Calculated properties

MgCuAs (No. 186), (10-10) slab, thickness t = 14.2 Å | r2SCAN+rVV10 | surface energy 1.34 J/m2
Ti3FeIr2 (P4/mmm), (101) surface, 5.6 Å film | r²SCAN | mean distance to the nearest neighbour 2.442 Å | distance between the film's outermost nuclei 4.648 Å | shortest distance between two atoms 2.269 Å